amorphous In-Ga-Zn oxide (In:Ga:Zn = 2:1:1), O atom (of a hydroxyl; neighbours In at 2.17 Å (which has 5 O), In at 2.29 Å (6 O), In at 2.37 Å (6 O); H at 0.986 Å; 0.99 Å from the defect) at interstitial H (charge +1; as a hydroxyl; nearest metals In at 2.5 Å, Ga at 2.7 Å, In at 2.7 Å, In at 2.8 Å and In at 3.1 Å) | LAK on r2SCAN geometries (remark: such values missed their lab check; a learned potential made the glass; the sign means little, as η is near 1) | quadrupole coupling C_Q of ¹⁷O: -5.46 MHz | field-gradient asymmetry η: 0.83